Calculated properties

1. thermal ALD of CoSi2 on Co/Si-terminated CoSi2(110) from CoH(PF3)4, then SiH4, then H2, doses: 10 Pa for 2 s then 100 Pa for 10 s then 100 Pa for 10 s, with 5 s purges: a mean-field microkinetic model on r2SCAN+rVV10//rev-vdW-DF2 (worse than guessing on published processes) (remark: this model missed its lab check; growth from the precursor alone may be false; some by-products' volatility is assumed; no growth of CoSi2, with solid SiP favoured; that may be false, as this functional puts deposition too far uphill) net growth per cycle (GPC) of Co at 100 °C 0.00 atoms/nm², net growth per cycle (GPC) of Si at 100 °C 0.00 atoms/nm², net growth per cycle (GPC) of Co at 200 °C 0.00 atoms/nm², net growth per cycle (GPC) of Si at 200 °C 0.00 atoms/nm², net growth per cycle (GPC) of Co at 300 °C 0.00 atoms/nm², net growth per cycle (GPC) of Si at 300 °C 0.00 atoms/nm²